Computed values

| Crystal | Symmetry | Case | Theory | Result |
|---|---|---|---|---|
| CeCu2Ge2 (101) | I4/mmm, No. 139 | top layer Cu, then Ge | r2SCAN | electron work function 4.73 eV |
| Nb5AlSn2 | I4/mcm | (100) surface, ending in Nb over Sn | r2SCAN | mean in-plane tensile surface stress 1.9 N/m |
| CuPt-ordered Ga0.5Al0.5As | R3m, No. 160 | Mg on the Al site | r2SCAN with HSE06 band edges | transition level ε(-1/0) measured from the VBM 0.04 eV; transition level ε(-1/0) measured down from the CBM 1.67 eV |
| SbAs | C2/m, No. 12 | - | r2SCAN+rVV10 | electron affinity of an isolated layer 3.78 eV; vertical distance between the top and bottom atoms of a layer 2.76 Å; interlayer distance in the bulk crystal 5.87 Å; closest interlayer contact distance 3.76 Å |